DFT results

- ilmenite-type ZnGeO3 in R-3: rigid-ion Morse (force field) Hill-averaged shear modulus G_H 88.62 GPa, E_VRH 230.4 GPa, single-crystal elastic constant C11 388.6 GPa, single-crystal elastic constant C12 150.5 GPa, single-crystal elastic constant C13 88.90 GPa, single-crystal elastic constant C33 317.7 GPa
- VNiSi in P-62m, No. 189: PET-OMat-S (machine-learned potential) (remark: not the ground state) Hill-averaged shear modulus G_H 97.52 GPa, E_VRH 249.2 GPa, single-crystal elastic constant C11 319.6 GPa, single-crystal elastic constant C12 124.2 GPa, single-crystal elastic constant C13 145.3 GPa, single-crystal elastic constant C33 227.3 GPa
- In2Al2As3Bi in Pm, No. 6: PET-MAD-S 1.6 (machine-learned potential) Hill-averaged shear modulus G_H 27.44 GPa, E_VRH 70.51 GPa, Poisson's ratio (Hill) 0.285, isotropic aggregate V_P 4.123 km/s, S-wave velocity of the polycrystalline material 2.262 km/s, Debye temperature derived from elastic moduli 248.0 K
- HfVSi2 in Pmn2_1, No. 31: PET-OMat-S (machine-learned potential) Hill-averaged shear modulus G_H 95.93 GPa, E_VRH 240.1 GPa